First-principles data

PBEsol ΔSCF on r2SCAN geometries run on monoclinic HfO₂(010) sandwiched between TiN(001) electrodes with an excess of 3.7 O atoms/nm², Ti atom (bonded to 2 O at 1.88 to 2.03 Å and 5 N at 2.11 to 2.56 Å; bonded to the added O; 0.4 Å outside the electrode's outer plane) at interstitial O (1.7 Å into the monoclinic HfO2(010) from the electrode's outer plane) in a stack (remark: atoms' shifts narrowly missed their lab check; one small model of the interface; includes a wider rearrangement of the stack) finished: Ti 2p chemical shift relative to the same atom in the absence of the defect = 0.34 eV, initial-state component of the Ti 2p CLS vs. the same atom in the defect-free cell = 0.35 eV, final-state (screening) contribution to the Ti 2p binding energy shift relative to the same atom in the defect-free structure = -0.01 eV